Computed values

Compound  Case  Functional  Remark  Result
isolated slab with 6 metal-atom layers built from bulk ferroelectric Pca21 ZrO$_2$ in the (010) orientation  polar axis: c, adsorbates: none  one-shot HSE06 on r²SCAN+rVV10 orbitals and geometries  not checked against measurements; the k-mesh can miss a band edge  ionisation energy (mean of both faces) 8.12 eV; electron affinity (mean of both faces) 2.85 eV; calculated band gap (counting any surface states) 5.3 eV
a free-standing (001) film of 6 cation layers cut from tetragonal (P42/nmc) Hf0.5Zr0.5O2  indexed on a 3.6 × 3.6 × 5.2 Å cell, Hf and Zr in alternate planes, with 1 × (O added as a peroxide) on each face per 26 Å² cell  r²SCAN+rVV10  the same calculation in HSE06 missed its lab check; the k-mesh can miss a band edge  ionisation energy (from the bulk band edge, mean of both faces) 8.20 eV
a free-standing (111) film of 8 cation layers cut from cubic P-43m HfO2  bare, held to its symmetry  one-shot HSE06 on r²SCAN+rVV10 orbitals and geometries  not checked against measurements; keeps its phase only while its symmetry is held; the k-mesh can miss a band edge  ionisation energy (face with the higher vacuum level) 7.84 eV; ionisation energy (face with the lower vacuum level) 7.79 eV; electron affinity (face with the higher vacuum level) 2.24 eV; electron affinity (face with the lower vacuum level) 2.20 eV; calculated band gap (counting any surface states) 5.6 eV